Computed values

We ran r²SCAN+rVV10 with PBEsol's Born charges and ε∞ on perovskite CaTiO3 ((111) film at +2% biaxial strain, space group Pc, pseudocubic axes a ≤ b ≤ c, single domain at 0 K and fixed strain) (remark: this method missed its lab check; the cell is polar, so this may be a frozen ferroelectric's response; r2SCAN+rVV10 overestimates undoped CaTiO3's permittivity) and found that its lowest principal static dielectric constant is 97.1, its principal static dielectric constant ε2 (ε1 ≤ ε2 ≤ ε3) is 227 and its static dielectric constant κ along the highest-permittivity principal axis is 290.
We ran DFT (PBEsol) on a perovskite SrTiO3/CaTiO3 (111) superlattice (1 and 3 cation planes in turn, stress-free, space group P21, pseudocubic axes a ≤ b ≤ c, single domain at 0 K and fixed strain) (remark: the same calculation in r2SCAN+rVV10 missed its lab check; functionals disagree on how polar it is; the cell is polar, so this may be a frozen ferroelectric's response; omits the quantum motion that keeps real SrTiO3 non-polar) and found that its lowest principal static dielectric constant is 211, its principal static dielectric constant ε2 (ε1 ≤ ε2 ≤ ε3) is 344 and its static dielectric constant κ along the highest-permittivity principal axis is 660.